Simulation summary

Q: What does WC give for the neutral H interstitial in cubic MgScRh4 (F-43m) (24-site supercell, all Δμ = 0 relative to the elemental phases) (remark: doubtful: it includes the strain energy of another functional's geometry)?
A: The formation enthalpy is -0.1 eV.